Simulation summary

Compound, System, Method, Bader charge of Hf (one atom 4.3 Å from the defect's centre) [e], Bader charge of O (one atom 4.8 Å from the defect's centre) [e]
monoclinic HfO2, "zirconium-magnesium pair (ZrHf–MgHf), charge 0", r2SCAN meta-GGA, 2.65, -1.31